Formula, Case, Functional, Remark, Result
the aqueous equilibrium [Ba(C2H6O7P2)(H2O)7] ⇌ [Ba(C2H5O7P2)(H2O)6]⁻ + H2O + H⁺, "ligand, in any protonation state: 1-hydroxyethane-1,1-diphosphonate", r²SCAN-D4/SMD//B3LYP-D4 with 12 explicit outer waters, the same calculation in ωB97M-V/SMD missed its lab check; the method's mean absolute error on like measurements is 2.6 log units, pKa at 25 °C 9.5
Cu on Si's site near the interface of pseudomorphic Si0.75Ge0.25 on Si(001), "2.0 Å into the Si0.75Ge0.25 from interface 1, at a site bonded to 4 Si, Fermi level at the VBM of Si0.75Ge0.25, against fcc Cu and Si", HISS, one site in one model; a hybrid's energy for a metal is a doubtful reference; not checked against measurements, formation energy (charge +1) 3.04 eV; formation energy (charge 0) 3.03 eV; formation energy (charge -1) 3.37 eV; formation energy (charge -2) 4.23 eV; formation energy (charge -3) 5.55 eV